Computed values

r²SCAN+D4 predicts that TaTeSe (P-3m1) has a max. atomic moment of 0.42 μ_B, a magnetization of 0.13 T, a magnitude of the spin polarisation P at the Fermi energy of 22 % and an energy of the lowest non-ferromagnetic order relative to the ferromagnetic state of 0.0 meV per magnetic atom.
PBE predicts that KMnCrCl6 (P312) has a max. atomic moment of 4.35 μ_B, a magnetization of 0.09 T and an energy of the lowest non-ferromagnetic order relative to the ferromagnetic state of -3.9 meV per magnetic atom.